DFT (r2SCAN) run on a-InGaZnO (In:Ga:Zn = 3:1:2), In atom (bonded to 5 O; 3.24 Å from the defect) at an O vacancy (charge +2; the missing O was bonded to 3 In and 1 Zn; nearest metals In at 2.4 Å, In at 2.4 Å, In at 2.4 Å, Zn at 2.9 Å and In at 3.2 Å) (remark: such values missed their lab check, which had only other elements; a learned potential made the glass) finished: ¹¹⁵In C_Q = -167 MHz, asymmetry parameter η of the electric field gradient tensor = 0.59